Compound, Space group, Theory, Density [g/cc], Mean distance to the closest neighbouring atom [Å], Lattice parameter a [Å], Lattice parameter b [Å], Unit cell dimension c [Å], Interaxial angle β in the conventional cell [deg]
Ag4Al, C2/m, r²SCAN, 9.072, 2.821, 8.894, 4.119, 6.266, 133.0